{"formula": "Be3Ti2N4", "sg": "P-6m2", "xc": "r²SCAN+rVV10", "volume [Å3/atom]": 8.1}
{"formula": "MgCdS2", "sg": "Pna21", "xc": "DFT-r2SCAN", "volume [Å3/atom]": 24.0}
{"formula": "Ba2Bi", "sg": "I4/mmm", "xc": "r²SCAN+rVV10", "volume [Å3/atom]": 44.3}
{"formula": "NaBrCl4", "sg": "P4/mbm", "xc": "DFT-r2SCAN", "volume [Å3/atom]": 26.9}